Relaxed structures from a DFT study of these cases:
- an O vacancy with added F near the interface of orthorhombic Hf0.5Zr0.5O2(100) on amorphous Al2O3
- an O vacancy near the interface of orthorhombic Hf0.5Zr0.5O2(100) on amorphous Al2O3

They can include metastable forms and reference structures, such as a clean host or a free molecule. Learned potentials proposed many of the starting structures, and made any amorphous part.

A periodic cell (Al54FHf25O181Zr25, charge -1), relaxed in r2SCAN:
286
Lattice="11.3069 0 0 0.0483 11.343 0 0 0 24.4208" pbc="T T T"
O 7.103 3.969 0.049
O 6.176 1.606 0.085
O 8.628 6.091 0.121
O 3.611 8.185 0.115
O 7.542 8.658 0.067
O 4.482 10.761 0.088
O 1.391 3.401 0.162
O 4.677 4.476 0.197
O 10.081 10.064 0.394
O 8.942 2.159 0.467
O 11.129 6.442 0.488
O 1.815 10.985 0.518
Zr 4.145 6.389 1.048
Zr 6.401 11.127 0.967
Zr 1.903 1.641 1.148
Zr 8.875 4.239 1.138
Zr 11.09 8.296 1.246
Hf 1.086 5.066 1.411
Hf 5.528 3.057 1.454
Hf 7.552 7.194 1.463
Hf 3.256 9.741 1.477
Hf 9.851 0.583 1.582
O 3.784 1.813 1.797
O 8.133 10.932 1.956
O 10.662 4.053 2.066
O 1.548 8.621 2.069
O 5.943 6.102 2.173
O 9.405 7.929 2.365
O 0.409 1.125 2.497
O 7.304 3.433 2.548
O 2.804 5.64 2.518
O 5.078 10.246 2.486
O 6.065 1.244 2.706
O 3.9 8.01 2.725
O 1.634 3.395 2.781
O 8.387 5.667 2.766
O 10.491 10.308 2.931
O 0.38 6.428 3.043
O 7.014 8.513 3.008
O 2.641 10.942 3.132
O 9.392 1.822 3.181
O 4.878 3.922 3.227
Zr 4.359 0.635 3.731
Zr 11.151 2.883 3.784
Zr 6.612 5.132 3.841
Zr 2.118 7.442 3.783
Zr 8.666 9.608 3.792
Hf 9.916 6.347 4.04
Hf 7.575 1.916 4.078
Hf 3.081 4.079 4.122
Hf 5.328 8.613 4.137
Hf 0.773 10.868 4.105
O 3.17 2.013 4.619
O 5.399 6.574 4.629
O 0.91 8.854 4.626
O 7.809 11.296 4.604
O 9.994 4.329 4.66
O 9.391 8.049 4.999
O 0.151 1.267 5.129
O 2.429 5.81 5.127
O 6.939 3.576 5.215
O 4.768 10.359 5.151
O 3.412 8.14 5.323
O 5.801 1.337 5.374
O 1.308 3.538 5.412
O 8.093 5.886 5.356
O 7.229 9.11 5.464
O 10.378 10.371 5.504
O 8.873 2.081 5.843
O 11.175 6.519 5.796
O 2.128 11.068 5.838
O 4.319 4.277 5.861
Zr 6.565 10.959 6.347
Zr 1.968 1.763 6.405
Zr 8.752 4.134 6.427
Zr 4.223 6.382 6.412
F 5.487 8.155 6.437
Zr 11 8.603 6.397
Hf 9.982 0.636 6.727
Hf 0.989 5.129 6.727
Hf 7.655 7.449 6.683
Hf 5.51 2.909 6.77
Hf 3.284 9.673 6.763
O 6.104 6.019 7.223
O 3.798 1.721 7.3
O 10.591 3.99 7.317
O 1.523 8.599 7.311
O 8.321 10.9 7.356
O 0.462 1.103 7.743
O 2.746 5.66 7.734
O 9.453 7.964 7.712
O 7.3 3.398 7.803
O 5.074 10.239 7.824
O 6.161 1.176 8.038
O 8.458 5.685 7.997
O 1.622 3.381 8.068
O 3.814 7.979 8.1
O 10.641 10.191 8.07
O 0.356 6.306 8.443
O 7.131 8.52 8.429
O 9.424 1.771 8.517
O 4.904 3.927 8.539
O 2.693 10.819 8.508
Zr 4.405 0.595 9.038
Zr 6.625 5.148 9.036
Zr 2.08 7.387 9.045
Zr 11.116 2.87 9.065
Zr 8.842 9.718 9.072
Hf 9.869 6.397 9.341
Hf 0.827 10.827 9.295
Hf 7.617 1.859 9.418
Hf 3.096 4.006 9.378
Hf 5.357 8.603 9.412
O 5.368 6.551 9.82
O 3.188 1.969 9.95
O 0.931 8.83 9.941
O 10.069 4.381 10.009
O 7.713 11.179 9.985
O 0.197 1.188 10.326
O 2.429 5.725 10.27
O 7.006 3.573 10.397
O 9.302 8.116 10.411
O 4.733 10.339 10.538
O 8.062 5.891 10.564
O 5.738 1.348 10.719
O 1.305 3.48 10.742
O 3.517 8.065 10.714
O 10.295 10.443 10.652
O 6.784 8.896 11.005
O 8.899 2.03 11.188
O 4.362 4.242 11.24
O 11.134 6.622 11.188
O 2.106 10.912 11.217
Zr 1.89 1.553 11.546
Zr 8.635 4.171 11.674
Zr 4.106 6.282 11.655
Zr 11.062 8.769 11.661
Zr 6.524 10.87 11.706
Hf 0.81 5.067 11.898
Hf 7.883 7.429 11.967
Hf 3.397 9.554 12.132
Hf 10.019 0.62 12.174
Hf 5.357 2.748 12.204
O 5.914 6.846 12.353
O 10.464 4.129 12.675
O 8.447 10.688 12.715
O 3.442 1.979 12.771
O 2.356 5.938 12.758
O 1.508 8.546 12.815
O 0.395 1.639 12.955
O 7.101 3.41 12.995
O 8.334 5.726 13.121
O 9.681 8.091 13.143
O 11.112 10.363 13.139
O 6.124 0.931 13.218
O 5.212 9.804 13.216
O 3.823 7.715 13.47
O 7.394 8.273 13.838
O 9.43 1.98 13.929
O 1.379 3.876 13.927
Al 5.637 7.813 13.906
O 2.872 10.459 13.92
Al 10.975 2.98 13.96
O 4.42 3.821 14.139
Al 2.113 7.176 14.068
Al 8.687 9.519 14.084
Al 2.908 2.908 14.192
Al 1.203 9.926 14.206
Al 7.921 2.734 14.378
O 0.315 6.376 14.485
Al 6.407 0.335 14.844
Al 7.691 5.745 14.764
O 5.942 6.094 14.806
Al 10.182 7.361 14.752
Al 4.225 9.956 15.014
Al 4.482 5.188 15.205
O 1.581 8.436 15.311
O 7.791 10.56 15.272
O 8.102 4.146 15.437
Al 0.974 4.965 15.413
O 2.764 5.831 15.375
O 10.041 9.057 15.418
O 6.996 1.818 15.507
O 5.285 8.533 15.509
O 2.366 2.107 15.562
O 10.815 3.868 15.605
O 0.777 10.987 15.648
O 8.923 6.612 15.751
O 5.072 11.332 15.814
Al 1.66 0.913 16.514
O 3.25 9.94 16.536
Al 11.026 9.966 16.599
Al 9.381 3.983 16.674
O 4.451 4.89 16.957
Al 6.123 8.152 17.016
Al 2.221 8.648 16.965
Al 8.22 10.303 16.966
Al 7.329 1.986 17.199
O 1.173 5.229 17.234
O 9.08 2.322 17.29
O 7.861 8.632 17.343
O 6.651 6.459 17.437
Al 2.929 5.667 17.477
O 9.822 10.902 17.453
Al 4.346 11.011 17.499
Al 8.563 6.887 17.685
O 7.303 0.292 17.755
O 0.469 1.398 17.754
O 3.102 7.387 17.779
O 0.731 9.184 17.828
O 2.789 0.639 17.86
O 6.446 3.22 17.91
Al 5.942 4.858 17.914
O 5.351 9.43 17.938
O 8.996 5.08 17.999
Al 10.114 1.197 18.218
O 10.341 7.158 18.257
Al 0.222 5.856 18.603
O 5.061 0.317 19.004
Al 1.643 1.092 19.177
O 3.112 5.35 19.303
Al 0.049 8.344 19.313
Al 6.891 0.11 19.467
O 1.22 7.004 19.494
Al 4.998 9.227 19.622
O 1.672 2.848 19.743
O 5.858 4.945 19.677
O 7.992 6.816 19.71
O 10.189 2.113 19.776
O 10.857 4.734 19.782
Al 3.062 7.246 19.769
O 3.219 9.209 19.84
O 4.996 7.486 19.865
O 8.765 0.172 20.022
Al 9.044 5.136 19.959
O 0.523 11.195 19.981
O 9.831 8.912 20.131
Al 3.048 3.885 20.245
O 4.445 2.84 20.33
O 8.118 3.7 20.309
Al 6.316 6.467 20.334
O 6.802 1.633 20.361
Al 0.08 3.196 20.418
O 6.409 10.028 20.359
O 2.759 0.551 20.511
Al 4.44 1.086 20.452
Al 6.272 3.382 20.475
Al 8.591 1.974 20.636
Al 10.243 10.599 20.669
Al 2.053 10.248 20.753
O 0.825 8.945 20.977
Al 8.915 7.704 21.147
O 9.319 5.989 21.561
O 3.042 7.176 21.802
O 2.508 4.295 21.934
O 4.998 0.302 21.969
O 7.739 8.719 22.016
O 0.216 2.737 22.121
O 6.431 6.253 22.065
Al 6.323 10.305 22.114
O 6.237 3.515 22.283
O 8.736 2.055 22.396
O 0.468 6.35 22.425
Al 0.276 8.11 22.415
O 2.781 10.1 22.418
O 10.292 10.577 22.421
O 5.293 8.896 22.544
Al 2.128 5.904 22.64
Al 3.592 8.558 22.812
Al 1.79 2.977 22.918
O 9.866 7.991 22.876
Al 3.639 0.14 23.115
Al 6.593 7.781 23.092
Al 10.063 5.984 23.285
O 2.731 1.6 23.384
Al 10.178 2.442 23.424
Al 7.304 2.488 23.414
Al 6.047 4.977 23.397
Al 8.843 9.583 23.413
O 7.432 10.876 23.392
O 10.045 4.201 23.762
O 0.813 8.93 23.837
Al 0.246 10.672 23.84
O 11.131 1.089 24.255
O 5.903 6.688 24.305
O 2.416 5.84 24.366

A periodic cell (Al54FHf25O181Zr25, charge +1), relaxed in r2SCAN:
286
Lattice="11.3069 0 0 0.0483 11.343 0 0 0 24.4208" pbc="T T T"
O 7.11 3.962 0.002
O 6.197 1.599 0.059
O 1.382 3.418 0.144
O 3.61 8.192 0.091
O 7.496 8.723 0.128
O 4.481 10.789 0.078
O 4.69 4.491 0.203
O 8.616 6.129 0.173
O 10.067 10.099 0.366
O 9.006 2.191 0.503
O 11.126 6.462 0.499
O 1.807 10.995 0.509
Zr 6.423 11.092 0.902
Zr 4.131 6.395 1.032
Zr 1.912 1.657 1.109
Zr 8.852 4.253 1.139
Zr 11.079 8.334 1.197
Hf 5.539 3.046 1.426
Hf 1.067 5.074 1.385
Hf 3.244 9.741 1.432
Hf 9.881 0.631 1.525
Hf 7.527 7.216 1.501
O 3.781 1.828 1.783
O 1.534 8.6 2.03
O 8.166 10.974 1.957
O 10.646 4.055 2.061
O 5.905 6.175 2.241
O 9.433 7.924 2.407
O 5.082 10.214 2.449
O 0.417 1.147 2.484
O 7.3 3.412 2.525
O 2.782 5.643 2.506
O 6.05 1.213 2.667
O 3.856 8.002 2.702
O 1.637 3.396 2.753
O 8.341 5.68 2.829
O 10.578 10.28 2.836
O 0.356 6.405 3.089
O 7.086 8.551 3.096
O 2.638 10.934 3.111
O 9.401 1.77 3.209
O 4.874 3.934 3.2
Zr 4.339 0.647 3.7
Zr 11.166 2.892 3.749
Zr 2.085 7.455 3.735
Zr 8.797 9.678 3.662
Zr 6.556 5.139 3.879
Hf 7.543 1.814 4.011
Hf 3.068 4.082 4.083
Hf 9.878 6.372 4.063
Hf 5.309 8.688 4.053
Hf 0.798 10.91 4.082
O 3.173 2.028 4.612
O 10.002 4.342 4.636
O 0.917 8.868 4.612
O 7.682 11.098 4.592
O 5.443 6.655 4.731
O 0.145 1.295 5.131
O 6.96 3.5 5.143
O 2.404 5.841 5.104
O 9.201 8.108 5.073
O 4.674 10.41 5.111
O 3.498 8.171 5.323
O 5.794 1.317 5.353
O 1.341 3.567 5.385
O 10.363 10.377 5.42
O 8.045 5.826 5.475
O 8.803 1.937 5.809
O 4.384 4.334 5.808
O 11.13 6.568 5.803
O 6.588 8.886 5.782
O 2.073 11.088 5.828
Zr 8.775 3.951 6.322
Zr 4.069 6.415 6.318
Zr 1.95 1.797 6.406
Zr 11.034 8.641 6.397
Zr 6.516 10.936 6.381
Hf 7.82 7.546 6.621
Hf 10.012 0.595 6.728
Hf 5.501 2.893 6.72
Hf 0.921 5.128 6.727
Hf 3.268 9.732 6.735
O 10.67 3.793 7.212
F 5.943 6.268 7.236
O 3.797 1.712 7.28
O 1.555 8.583 7.282
O 8.33 10.825 7.296
O 2.709 5.654 7.693
O 9.537 7.995 7.723
O 0.48 1.086 7.755
O 7.226 3.556 7.766
O 5.052 10.239 7.789
O 9.137 5.324 7.89
O 6.18 1.2 8.029
O 3.925 7.954 7.952
O 10.661 10.212 8.031
O 1.63 3.373 8.076
O 8.003 6.153 8.249
O 7.135 8.586 8.382
O 9.392 1.784 8.478
O 4.846 3.953 8.482
O 0.391 6.279 8.469
O 2.699 10.799 8.503
Zr 4.409 0.595 9.048
Zr 2.135 7.386 9.006
Zr 11.123 2.84 9.068
Zr 8.855 9.692 9.069
Zr 6.465 5.014 9.226
Hf 0.839 10.813 9.306
Hf 3.06 3.984 9.399
Hf 5.398 8.618 9.388
Hf 7.633 1.804 9.452
Hf 9.955 6.379 9.483
O 5.38 6.574 9.8
O 0.914 8.788 9.904
O 3.201 1.949 9.953
O 7.717 11.159 9.971
O 10.2 4.354 10.12
O 2.46 5.73 10.244
O 0.212 1.188 10.32
O 9.286 8.108 10.439
O 7.004 3.503 10.452
O 4.743 10.332 10.506
O 3.521 8.067 10.649
O 10.311 10.438 10.638
O 5.74 1.322 10.73
O 8.109 5.787 10.661
O 1.373 3.462 10.783
O 6.787 8.872 10.991
O 8.915 1.998 11.184
O 4.464 4.263 11.184
O 11.149 6.614 11.227
O 2.102 10.885 11.194
Zr 1.894 1.522 11.571
Zr 4.087 6.289 11.649
Zr 11.068 8.768 11.673
Zr 6.515 10.841 11.725
Zr 8.668 4.13 11.761
Hf 0.793 5.016 11.935
Hf 7.882 7.392 11.988
Hf 3.395 9.531 12.119
Hf 10.016 0.596 12.203
Hf 5.372 2.731 12.237
O 5.911 6.82 12.342
O 2.356 5.911 12.742
O 8.452 10.672 12.714
O 3.451 1.984 12.763
O 10.468 4.111 12.751
O 1.516 8.529 12.795
O 0.399 1.623 12.966
O 7.117 3.388 13.033
O 9.68 8.083 13.139
O 11.128 10.352 13.129
O 6.127 0.918 13.228
O 8.346 5.713 13.18
O 5.205 9.795 13.175
O 3.821 7.698 13.426
O 7.381 8.267 13.832
O 9.43 1.961 13.947
O 1.381 3.866 13.937
Al 5.63 7.789 13.902
O 2.872 10.453 13.896
Al 10.991 2.943 14.015
O 4.427 3.811 14.127
Al 2.11 7.155 14.061
Al 8.674 9.505 14.096
Al 2.912 2.899 14.199
Al 1.209 9.916 14.213
Al 7.932 2.728 14.43
O 0.315 6.363 14.475
Al 7.689 5.739 14.813
O 5.936 6.088 14.803
Al 10.18 7.349 14.752
Al 6.404 0.344 14.866
Al 4.21 9.962 15.018
Al 4.481 5.177 15.204
O 1.595 8.425 15.294
O 7.781 10.56 15.271
Al 0.971 4.962 15.425
O 2.767 5.824 15.359
O 10.039 9.053 15.402
O 6.972 1.83 15.537
O 2.35 2.078 15.545
O 8.103 4.139 15.483
O 5.258 8.53 15.488
O 10.823 3.849 15.637
O 0.767 10.979 15.639
O 8.928 6.618 15.769
O 5.056 11.335 15.807
Al 1.648 0.898 16.521
O 3.224 9.96 16.528
Al 11.007 9.969 16.595
Al 9.39 3.973 16.716
O 4.447 4.878 16.953
Al 6.107 8.149 17.002
Al 2.213 8.651 16.958
Al 8.2 10.306 16.971
Al 7.314 1.996 17.232
O 1.174 5.246 17.234
O 9.066 2.316 17.321
O 7.844 8.633 17.335
O 6.647 6.456 17.418
O 9.803 10.895 17.449
Al 2.932 5.674 17.479
Al 4.332 11.016 17.497
Al 8.557 6.896 17.688
O 7.277 0.293 17.754
O 0.451 1.386 17.754
O 3.109 7.396 17.765
O 0.72 9.185 17.815
O 2.788 0.657 17.867
Al 5.935 4.866 17.918
O 5.337 9.434 17.913
O 6.432 3.215 17.985
O 8.986 5.088 18.016
Al 10.097 1.177 18.253
O 10.332 7.168 18.263
Al 0.222 5.873 18.605
O 5.049 0.28 19.024
Al 1.631 1.113 19.175
O 3.112 5.368 19.297
Al 0.04 8.355 19.306
Al 6.893 0.112 19.469
O 1.222 7.025 19.486
Al 4.995 9.259 19.602
O 1.665 2.87 19.735
O 5.838 4.975 19.677
O 7.973 6.833 19.718
O 10.194 2.139 19.787
O 10.851 4.766 19.793
Al 3.063 7.265 19.755
O 3.213 9.231 19.83
O 4.989 7.517 19.863
O 8.787 0.197 19.982
Al 9.035 5.152 19.965
O 0.515 11.205 19.97
O 9.819 8.918 20.138
Al 3.05 3.899 20.229
O 4.438 2.841 20.288
O 8.109 3.717 20.314
Al 6.296 6.49 20.341
Al 4.421 1.093 20.44
O 6.809 1.632 20.367
Al 0.079 3.228 20.414
Al 6.261 3.386 20.41
O 6.437 10.014 20.35
O 2.739 0.574 20.523
Al 8.595 1.997 20.633
Al 2.044 10.262 20.739
Al 10.243 10.607 20.655
O 0.814 8.962 20.97
Al 8.892 7.715 21.138
O 9.298 6.012 21.574
O 3.033 7.188 21.789
O 2.514 4.309 21.923
O 4.999 0.31 21.953
O 0.205 2.775 22.12
O 6.403 6.283 22.079
O 7.74 8.722 22.053
Al 6.318 10.31 22.094
O 6.185 3.54 22.237
O 8.718 2.075 22.405
O 0.457 6.363 22.427
Al 0.266 8.121 22.4
O 2.773 10.114 22.41
O 10.277 10.588 22.404
Al 2.12 5.916 22.621
O 5.289 8.914 22.553
Al 3.584 8.569 22.783
Al 1.787 2.994 22.897
O 9.865 8.002 22.916
Al 3.636 0.155 23.09
Al 6.578 7.801 23.119
Al 7.231 2.51 23.322
Al 10.049 6.013 23.288
O 2.732 1.618 23.38
Al 10.173 2.483 23.415
Al 6.038 4.991 23.376
Al 8.842 9.599 23.398
O 7.431 10.891 23.369
O 10.027 4.239 23.769
O 0.812 8.954 23.817
Al 0.244 10.693 23.8
O 11.15 1.108 24.216
O 5.923 6.697 24.343
O 2.411 5.848 24.353

A periodic cell (Al54FHf25O181Zr25, net moment 1 μB), relaxed in r2SCAN:
286
Lattice="11.3069 0 0 0.0483 11.343 0 0 0 24.4208" pbc="T T T"
O 6.192 1.648 0.073
O 3.628 8.181 0.118
O 7.597 8.625 0.057
O 4.487 10.787 0.1
O 1.396 3.401 0.166
O 4.67 4.508 0.181
O 8.777 6.112 0.187
O 11.057 6.468 0.445
O 10.071 10.104 0.373
O 8.989 2.158 0.505
O 1.808 10.97 0.523
Zr 6.416 11.16 0.966
Zr 1.908 1.63 1.14
Zr 4.159 6.404 1.067
Zr 8.886 4.187 1.163
Zr 11.069 8.479 1.335
Hf 5.514 3.072 1.453
Hf 1.109 5.035 1.463
Hf 7.546 7.203 1.491
Hf 3.283 9.744 1.482
Hf 9.865 0.598 1.574
O 3.789 1.838 1.784
O 8.153 10.933 1.966
O 10.67 4.07 2.079
O 1.574 8.618 2.075
O 5.935 6.105 2.184
O 9.417 7.905 2.374
O 0.412 1.121 2.501
O 7.305 3.426 2.527
O 2.833 5.63 2.53
O 5.101 10.25 2.487
O 6.068 1.254 2.692
O 3.916 8.01 2.726
O 1.639 3.401 2.784
O 8.38 5.659 2.767
O 10.568 10.216 2.861
O 0.392 6.415 3.028
O 7.031 8.51 3.003
O 2.657 10.95 3.122
O 9.403 1.815 3.189
O 4.89 3.918 3.231
Zr 4.376 0.635 3.738
Zr 11.16 2.874 3.808
Zr 2.132 7.435 3.795
Zr 8.68 9.611 3.81
Zr 6.616 5.128 3.857
Hf 9.925 6.333 4.044
Hf 7.58 1.909 4.079
Hf 3.098 4.072 4.142
Hf 0.802 10.867 4.11
Hf 5.342 8.613 4.156
O 3.175 2.008 4.616
O 5.415 6.576 4.636
O 0.924 8.85 4.624
O 7.808 11.291 4.598
O 10 4.32 4.658
O 9.397 8.041 4.995
O 0.161 1.259 5.129
O 2.437 5.806 5.132
O 6.948 3.569 5.209
O 4.77 10.361 5.152
O 3.426 8.138 5.319
O 5.809 1.334 5.369
O 1.317 3.532 5.415
O 8.105 5.878 5.357
O 7.233 9.104 5.449
O 10.365 10.371 5.459
O 8.879 2.075 5.837
O 11.186 6.517 5.785
O 2.13 11.06 5.828
O 4.332 4.277 5.86
Zr 1.973 1.76 6.418
Zr 8.757 4.128 6.437
Zr 4.231 6.384 6.425
F 5.492 8.163 6.437
Zr 11.002 8.603 6.392
Zr 6.563 10.957 6.36
Hf 9.984 0.63 6.726
Hf 0.994 5.128 6.736
Hf 7.662 7.442 6.69
Hf 5.516 2.904 6.777
Hf 3.286 9.669 6.771
O 6.11 6.021 7.222
O 3.805 1.717 7.294
O 10.596 3.99 7.311
O 1.526 8.593 7.301
O 8.326 10.893 7.344
O 0.464 1.101 7.738
O 2.754 5.656 7.736
O 9.461 7.962 7.707
O 7.305 3.397 7.8
O 5.077 10.239 7.823
O 6.166 1.173 8.034
O 8.46 5.686 7.996
O 10.647 10.192 8.05
O 1.625 3.379 8.068
O 3.816 7.977 8.096
O 0.36 6.302 8.438
O 7.136 8.522 8.422
O 9.427 1.768 8.507
O 4.908 3.924 8.536
O 2.693 10.821 8.498
Zr 4.41 0.594 9.046
Zr 6.629 5.147 9.042
Zr 2.082 7.386 9.049
Zr 11.117 2.869 9.069
Zr 8.846 9.717 9.073
Hf 9.874 6.396 9.345
Hf 0.828 10.827 9.294
Hf 7.624 1.857 9.423
Hf 3.1 4.004 9.384
Hf 5.363 8.601 9.417
O 5.371 6.551 9.816
O 3.189 1.966 9.947
O 0.929 8.83 9.932
O 10.069 4.379 10.002
O 7.715 11.177 9.979
O 0.2 1.19 10.32
O 2.429 5.726 10.27
O 7.009 3.573 10.393
O 9.304 8.117 10.407
O 4.734 10.339 10.533
O 8.065 5.892 10.563
O 10.297 10.445 10.644
O 5.741 1.348 10.719
O 1.308 3.48 10.742
O 3.52 8.064 10.709
O 6.788 8.898 10.999
O 8.902 2.03 11.181
O 4.365 4.244 11.232
O 11.136 6.623 11.183
O 2.104 10.912 11.207
Zr 1.888 1.553 11.549
Zr 8.635 4.173 11.676
Zr 4.107 6.283 11.656
Zr 11.063 8.771 11.661
Zr 6.524 10.872 11.709
Hf 0.813 5.069 11.899
Hf 7.886 7.433 11.967
Hf 3.395 9.554 12.129
Hf 10.016 0.621 12.177
Hf 5.355 2.751 12.206
O 5.915 6.855 12.348
O 10.464 4.133 12.669
O 8.447 10.688 12.713
O 3.442 1.982 12.767
O 2.36 5.938 12.759
O 1.508 8.549 12.808
O 0.39 1.642 12.954
O 7.099 3.415 12.99
O 8.334 5.731 13.118
O 9.683 8.097 13.142
O 11.113 10.367 13.135
O 6.129 0.936 13.22
O 5.212 9.808 13.206
O 3.821 7.72 13.466
O 7.395 8.276 13.84
O 9.421 1.989 13.927
O 1.376 3.877 13.927
Al 5.636 7.82 13.902
O 2.87 10.465 13.914
Al 10.969 2.985 13.957
O 4.421 3.831 14.127
Al 2.111 7.18 14.065
Al 8.684 9.525 14.088
Al 2.91 2.915 14.188
Al 1.202 9.933 14.205
Al 7.91 2.742 14.381
O 0.317 6.381 14.479
Al 6.406 0.347 14.849
Al 7.686 5.762 14.758
O 5.936 6.106 14.8
Al 10.187 7.369 14.752
Al 4.223 9.963 15.009
Al 4.481 5.195 15.199
O 1.576 8.441 15.305
O 7.794 10.576 15.274
O 8.08 4.16 15.434
Al 0.971 4.97 15.41
O 2.763 5.835 15.377
O 10.038 9.067 15.42
O 6.979 1.836 15.517
O 5.285 8.544 15.502
O 2.385 2.111 15.561
O 10.805 3.883 15.597
O 0.777 10.995 15.648
O 8.928 6.616 15.75
O 5.071 11.336 15.813
Al 1.672 0.917 16.507
O 3.246 9.942 16.53
Al 11.026 9.975 16.6
Al 9.369 4.011 16.657
O 4.455 4.893 16.951
Al 6.127 8.165 17.005
Al 2.217 8.65 16.959
Al 8.224 10.32 16.969
Al 7.32 2.001 17.209
O 1.171 5.228 17.233
O 9.073 2.349 17.266
O 7.864 8.647 17.341
O 6.65 6.473 17.428
Al 2.928 5.665 17.468
O 9.828 10.925 17.457
Al 4.344 11.013 17.493
O 0.486 1.426 17.743
Al 8.56 6.899 17.68
O 7.314 0.308 17.77
O 3.087 7.386 17.782
O 0.726 9.181 17.826
O 2.788 0.633 17.862
Al 5.946 4.871 17.905
O 5.344 9.43 17.933
O 6.44 3.221 17.958
O 8.966 5.086 17.995
Al 10.129 1.237 18.164
O 10.339 7.148 18.26
Al 0.224 5.849 18.606
O 5.057 0.319 18.997
Al 1.647 1.089 19.176
O 3.101 5.349 19.302
Al 0.046 8.342 19.31
Al 6.88 0.103 19.476
O 1.209 6.998 19.512
Al 4.977 9.228 19.613
O 5.852 4.968 19.667
O 7.981 6.83 19.707
O 10.163 2.08 19.762
O 1.659 2.842 19.753
O 10.84 4.715 19.767
Al 3.052 7.242 19.76
O 3.202 9.205 19.845
Al 9.026 5.126 19.933
O 4.976 7.49 19.872
O 0.525 11.193 19.977
O 8.713 0.147 20.094
O 9.83 8.922 20.112
Al 3.031 3.887 20.246
O 4.428 2.844 20.307
O 8.109 3.688 20.305
Al 6.307 6.486 20.328
Al 4.443 1.09 20.447
O 6.771 1.632 20.373
Al 0.054 3.174 20.402
Al 6.253 3.386 20.418
O 6.376 10.025 20.361
O 2.761 0.548 20.518
Al 8.566 1.954 20.64
Al 10.233 10.607 20.655
Al 2.044 10.249 20.753
O 0.823 8.942 20.988
Al 8.91 7.717 21.127
O 9.306 5.98 21.539
O 3.037 7.167 21.827
O 2.498 4.293 21.949
O 4.995 0.311 21.976
O 7.73 8.74 22
O 0.195 2.728 22.11
O 6.423 6.28 22.064
Al 6.318 10.311 22.113
O 6.185 3.55 22.243
O 8.701 2.064 22.41
O 0.462 6.348 22.448
Al 0.265 8.119 22.422
O 2.766 10.097 22.432
O 10.304 10.584 22.411
O 5.291 8.907 22.569
Al 2.125 5.898 22.659
O 9.852 7.996 22.823
Al 3.591 8.557 22.811
Al 1.767 2.966 22.914
Al 3.637 0.141 23.112
Al 6.601 7.801 23.093
Al 10.071 5.952 23.217
Al 7.237 2.542 23.341
O 2.714 1.592 23.387
Al 10.165 2.436 23.416
Al 6.027 5.003 23.369
Al 8.843 9.581 23.386
O 7.419 10.865 23.412
O 10.041 4.191 23.753
Al 0.256 10.688 23.811
O 0.776 8.917 23.871
O 11.148 1.096 24.242
O 5.963 6.691 24.327
O 7.139 4.026 24.416
O 2.348 5.877 24.407
